{"compound": "K2O21Pb4Si8", "space_group": "P-1", "method": "DFT-r2SCAN", "electrons per atom (filled shells, K 3p)": 6.0, "band centre from the valence band top (filled shells, K 3p) [eV]": -12.00, "electrons per atom (filled shells, Pb 6s)": 1.8, "band centre from the valence band top (filled shells, Pb 6s) [eV]": -5.08, "electrons per atom (filled shells, Pb 6p)": 1.0, "band centre from the valence band top (filled shells, Pb 6p) [eV]": -2.78}
{"compound": "FeRuTaTi", "space_group": "F-43m", "method": "DFT-r2SCAN", "electrons per atom (filled shells, Ru 4d)": 7.3, "band centre from the Fermi level (filled shells, Ru 4d) [eV]": -3.41}
{"compound": "InLaZn3", "space_group": "Cmme", "method": "DFT-r2SCAN", "electrons per atom (filled shells, In 5s)": 1.3, "band centre from the Fermi level (filled shells, In 5s) [eV]": -5.64, "electrons per atom (filled shells, In 5p)": 2.8, "band centre from the Fermi level (filled shells, In 5p) [eV]": -2.59}
{"compound": "LaErTe3", "space_group": "Cmcm", "method": "r2SCAN+rVV10", "electrons per atom (filled shells, La 5d)": 1.9, "electrons per atom (filled shells, La 4f)": 0.2, "band centre from the valence band top (filled shells, La 4f) [eV]": -1.74, "electrons per atom (filled shells, Er 5d)": 1.9, "electrons per atom (filled shells, Te 5s)": 1.7, "band centre from the valence band top (filled shells, Te 5s) [eV]": -10.83}
{"compound": "Cu2O4Pt", "space_group": "C2/m", "method": "r2SCAN+U", "electrons per atom (filled shells, Cu 3d)": 9.2, "band centre from the valence band top (filled shells, Cu 3d) [eV]": -4.13, "electrons per atom (filled shells, Pt 5d)": 7.6, "band centre from the valence band top (filled shells, Pt 5d) [eV]": -4.31, "electrons per atom (filled shells, O 2p)": 5.0, "band centre from the valence band top (filled shells, O 2p) [eV]": -4.39}
{"compound": "CsKS3Ti", "space_group": "C2/c", "method": "r2SCAN+rVV10", "electrons per atom (filled shells, Cs 5p)": 6.0, "band centre from the valence band top (filled shells, Cs 5p) [eV]": -7.98, "electrons per atom (filled shells, K 3p)": 6.0, "band centre from the valence band top (filled shells, K 3p) [eV]": -13.29, "electrons per atom (filled shells, Ti 3d)": 2.6, "electrons per atom (filled shells, S 3p)": 4.9}
{"compound": "PtRhF6", "space_group": "P-1", "method": "DFT-r2SCAN", "electrons per atom (filled shells, Pt 5d)": 7.8, "band centre from the valence band top (filled shells, Pt 5d) [eV]": -3.16, "electrons per atom (filled shells, Rh 4d)": 7.0, "band centre from the valence band top (filled shells, Rh 4d) [eV]": -2.50, "electrons per atom (filled shells, F 2p)": 5.5, "band centre from the valence band top (filled shells, F 2p) [eV]": -5.26}
{"compound": "GaIrRhZr", "space_group": "I-4m2", "method": "DFT-r2SCAN", "electrons per atom (filled shells, Ga 4s)": 1.2, "band centre from the Fermi level (filled shells, Ga 4s) [eV]": -7.42, "electrons per atom (filled shells, Ga 4p)": 2.3, "band centre from the Fermi level (filled shells, Ga 4p) [eV]": -3.86}